Calculated properties

When an Ag(NH3)Br(100) slab (space group P21/m) (top layer Br, then 2 H) is calculated with r2SCAN+rVV10, the surface formation energy is 0.3 J/m².